Computed values

[r2SCAN] B2IrO6Rh (R-3, #148): electrons per atom (filled shells, O 2p) = 4.9, band centre from the valence band top (filled shells, O 2p) = -5.66 eV